First-principles data

- aqueous [Fe(C2H7O7P2)(H2O)5]⁺, octahedral, quintet, ligand bound by 1 phosphoryl O, protonated at alcohol O and phosphoryl O ×3; ligand, in any protonation state: 1-hydroxyethane-1,1-diphosphonate: ωB97M-V/SMD//B3LYP-D4 with no outer waters highest occupied MO energy -8.704 eV, ε$_{LUMO}$ (orbital may be diffuse) 0.440 eV, continuum-model energy of solvation -379.8 kJ mol⁻¹, dipole moment about the center of mass 15.88 D
- aqueous [Sn(C2O4)(OH)3(H2O)]⁻, distorted octahedral, singlet, ligand bound by 2 carboxyl O; ligand, in any protonation state: oxalate: ωB97M-V/SMD//B3LYP-D4 with no outer waters highest occupied MO energy -10.160 eV, ε$_{LUMO}$ (orbital may be diffuse) 0.340 eV, continuum-model energy of solvation -342.6 kJ mol⁻¹, dipole moment about the center of mass 16.56 D
- dication [NiF(H$_{2}$O)$_{5}$]²⁺ in water, six-coordinate octahedral, total spin 1/2: ωB97M-V/SMD//B3LYP-D4 with no outer waters highest occupied MO energy -12.024 eV, ε$_{LUMO}$ (orbital may be diffuse) -3.520 eV, continuum-model energy of solvation -983.7 kJ mol⁻¹, dipole moment about the center of mass 5.82 D
- dication [CeO(C$_{2}$H$_{5}$NO$_{2}$)(H$_{2}$O)$_{5}$]²⁺ in water, pentagonal bipyramidal, singlet, ligand bound by 1 carboxyl O, protonated at amine N; ligand, in any protonation state: glycinate: ωB97M-V/SMD//B3LYP-D4 with no outer waters highest occupied MO energy -10.708 eV, ε$_{LUMO}$ (orbital may be diffuse) -0.210 eV, continuum-model energy of solvation -1004.8 kJ mol⁻¹, dipole moment about the center of mass 22.28 D